r2SCAN+rVV10 gives a Ga atom (bonded to 3 N) of gaseous tris(dimethylamido)gallium (Ga(NMe2)3) (isolated molecule) a bonded Ga–N distance of 1.81 angstrom.